{"formula": "CuZnAuO4", "sg": "Imma", "xc": "r2SCAN+U", "mean Bader basin volume (Cu) [Å³]": 10.0, "mean Bader basin volume (Zn) [Å³]": 11.1, "mean Bader basin volume (Au) [Å³]": 16.7, "mean Bader basin volume (O) [Å³]": 13.1}
{"formula": "C7H6ClFO3S", "sg": "P21/c", "xc": "r2SCAN+rVV10", "mean Bader basin volume (C) [Å³]": 9.9, "mean Bader basin volume (H) [Å³]": 6.2, "mean Bader basin volume (O) [Å³]": 17.0, "mean Bader basin volume (S) [Å³]": 5.6, "mean Bader basin volume (Cl) [Å³]": 29.3, "mean Bader basin volume (F) [Å³]": 16.1}
{"formula": "Ta6W5Rh", "sg": "Immm", "xc": "r²SCAN", "mean Bader basin volume (Ta) [Å³]": 14.5, "mean Bader basin volume (W) [Å³]": 18.8, "mean Bader basin volume (Rh) [Å³]": 19.0}
{"formula": "N3PuRa2", "sg": "Cmcm", "xc": "r²SCAN", "mean Bader basin volume (Ra) [Å³]": 30.3, "mean Bader basin volume (Pu) [Å³]": 21.7, "mean Bader basin volume (N) [Å³]": 17.3}
{"formula": "Cl6SnZr", "sg": "P-31c", "xc": "r2SCAN+rVV10", "mean Bader basin volume (Zr) [Å³]": 11.7, "mean Bader basin volume (Sn) [Å³]": 21.9, "mean Bader basin volume (Cl) [Å³]": 32.5}
{"formula": "CuLa2NiO6", "sg": "R-3", "xc": "r2SCAN+U", "mean Bader basin volume (La) [Å³]": 17.1, "mean Bader basin volume (Cu) [Å³]": 7.5, "mean Bader basin volume (Ni) [Å³]": 6.9, "mean Bader basin volume (O) [Å³]": 11.0}
{"formula": "AlFe14V", "sg": "Cmmm", "xc": "r²SCAN", "mean Bader basin volume (V) [Å³]": 10.3, "mean Bader basin volume (Fe) [Å³]": 12.3, "mean Bader basin volume (Al) [Å³]": 7.8}
{"formula": "BiCa5Sn2", "sg": "I4/mcm", "xc": "r²SCAN", "mean Bader basin volume (Ca) [Å³]": 17.3, "mean Bader basin volume (Sn) [Å³]": 48.7, "mean Bader basin volume (Bi) [Å³]": 63.0}
{"formula": "Ba6Bi3Sb", "sg": "P21/c", "xc": "r2SCAN+rVV10", "mean Bader basin volume (Ba) [Å³]": 35.8, "mean Bader basin volume (Bi) [Å³]": 71.1, "mean Bader basin volume (Sb) [Å³]": 63.1}
{"formula": "BaMnMo2O8", "sg": "R-3", "xc": "r2SCAN+U", "mean Bader basin volume (Ba) [Å³]": 24.7, "mean Bader basin volume (Mn) [Å³]": 9.7, "mean Bader basin volume (Mo) [Å³]": 10.7, "mean Bader basin volume (O) [Å³]": 15.2}
{"formula": "AlSiAs3", "sg": "Pnma", "xc": "r²SCAN", "mean Bader basin volume (Al) [Å³]": 7.0, "mean Bader basin volume (Si) [Å³]": 13.2, "mean Bader basin volume (As) [Å³]": 27.2}
{"formula": "Sr2ZrVO6", "sg": "Pnma", "xc": "r2SCAN+U", "mean Bader basin volume (Sr) [Å³]": 16.3, "mean Bader basin volume (Zr) [Å³]": 9.6, "mean Bader basin volume (V) [Å³]": 6.7, "mean Bader basin volume (O) [Å³]": 13.2}
{"formula": "wurtzite BeO", "sg": "P63mc", "xc": "r²SCAN", "mean Bader basin volume (Be) [Å³]": 1.4, "mean Bader basin volume (O) [Å³]": 12.3}
{"formula": "Zr5Ge2", "sg": "C2/c", "xc": "r²SCAN", "mean Bader basin volume (Zr) [Å³]": 19.5, "mean Bader basin volume (Ge) [Å³]": 25.1}
{"formula": "Na8Sb2Se", "sg": "Immm", "xc": "r2SCAN+rVV10", "mean Bader basin volume (Na) [Å³]": 11.2, "mean Bader basin volume (Sb) [Å³]": 70.7, "mean Bader basin volume (Se) [Å³]": 57.6}
{"formula": "Ga2GeNi2", "sg": "P-3m1", "xc": "r²SCAN", "mean Bader basin volume (Ni) [Å³]": 12.3, "mean Bader basin volume (Ga) [Å³]": 14.2, "mean Bader basin volume (Ge) [Å³]": 15.3}
{"formula": "FeNi3", "sg": "Cmmm", "xc": "r²SCAN", "mean Bader basin volume (Fe) [Å³]": 10.3, "mean Bader basin volume (Ni) [Å³]": 11.0}
{"formula": "C13H19ClINO", "sg": "P-1", "xc": "r2SCAN+rVV10", "mean Bader basin volume (C) [Å³]": 9.7, "mean Bader basin volume (H) [Å³]": 6.2, "mean Bader basin volume (O) [Å³]": 19.7, "mean Bader basin volume (N) [Å³]": 9.6, "mean Bader basin volume (I) [Å³]": 53.8, "mean Bader basin volume (Cl) [Å³]": 31.7}
{"formula": "Rh5Ru4", "sg": "I4/mmm", "xc": "r²SCAN", "mean Bader basin volume (Ru) [Å³]": 13.3, "mean Bader basin volume (Rh) [Å³]": 13.9}
{"formula": "C3Sc3V", "sg": "Cmcm", "xc": "r²SCAN", "mean Bader basin volume (Sc) [Å³]": 10.3, "mean Bader basin volume (V) [Å³]": 15.0, "mean Bader basin volume (C) [Å³]": 16.9}
{"formula": "Ag5Sc4Sr", "sg": "P4/mmm", "xc": "r²SCAN", "mean Bader basin volume (Sr) [Å³]": 20.3, "mean Bader basin volume (Sc) [Å³]": 12.3, "mean Bader basin volume (Ag) [Å³]": 29.0}
{"formula": "C16H8I2N2O2", "sg": "P21/c", "xc": "r2SCAN+rVV10", "mean Bader basin volume (C) [Å³]": 9.7, "mean Bader basin volume (H) [Å³]": 5.5, "mean Bader basin volume (O) [Å³]": 17.9, "mean Bader basin volume (N) [Å³]": 14.0, "mean Bader basin volume (I) [Å³]": 43.6}
{"formula": "RhO2", "sg": "Pa-3", "xc": "r²SCAN", "mean Bader basin volume (Rh) [Å³]": 10.5, "mean Bader basin volume (O) [Å³]": 8.9}
{"formula": "Rh2Pd3Pt3", "sg": "Immm", "xc": "r²SCAN", "mean Bader basin volume (Rh) [Å³]": 13.9, "mean Bader basin volume (Pd) [Å³]": 14.0, "mean Bader basin volume (Pt) [Å³]": 16.4}
{"formula": "Au3Ga4La2Ni", "sg": "P-4m2", "xc": "r²SCAN", "mean Bader basin volume (La) [Å³]": 22.1, "mean Bader basin volume (Ni) [Å³]": 16.8, "mean Bader basin volume (Au) [Å³]": 25.3, "mean Bader basin volume (Ga) [Å³]": 15.9}
{"formula": "CoMn6Ni", "sg": "P4/mmm", "xc": "r²SCAN", "mean Bader basin volume (Mn) [Å³]": 12.3, "mean Bader basin volume (Co) [Å³]": 13.9, "mean Bader basin volume (Ni) [Å³]": 14.0}
{"formula": "Ag2BaMg3", "sg": "P6/mmm", "xc": "r²SCAN", "mean Bader basin volume (Ba) [Å³]": 29.8, "mean Bader basin volume (Mg) [Å³]": 12.7, "mean Bader basin volume (Ag) [Å³]": 42.7}
{"formula": "AlMgS7Y3", "sg": "P63", "xc": "r²SCAN", "mean Bader basin volume (Y) [Å³]": 14.7, "mean Bader basin volume (Mg) [Å³]": 5.2, "mean Bader basin volume (Al) [Å³]": 4.9, "mean Bader basin volume (S) [Å³]": 28.1}
{"formula": "Br8CoK3Na3", "sg": "R-3m", "xc": "r2SCAN+U+rVV10", "mean Bader basin volume (K) [Å³]": 21.4, "mean Bader basin volume (Na) [Å³]": 9.7, "mean Bader basin volume (Co) [Å³]": 12.2, "mean Bader basin volume (Br) [Å³]": 41.3}
{"formula": "AlCu4In3Se8", "sg": "P1", "xc": "r²SCAN", "mean Bader basin volume (Cu) [Å³]": 15.6, "mean Bader basin volume (In) [Å³]": 21.0, "mean Bader basin volume (Al) [Å³]": 6.7, "mean Bader basin volume (Se) [Å³]": 31.1}
{"formula": "ordered Ba0.5Sr0.125Ca0.375", "sg": "Pmn21", "xc": "r²SCAN", "mean Bader basin volume (Ba) [Å³]": 50.8, "mean Bader basin volume (Sr) [Å³]": 53.4, "mean Bader basin volume (Ca) [Å³]": 63.0}
{"formula": "LaRh9Sr2", "sg": "R-3m", "xc": "r²SCAN", "mean Bader basin volume (Sr) [Å³]": 16.7, "mean Bader basin volume (La) [Å³]": 19.9, "mean Bader basin volume (Rh) [Å³]": 18.3}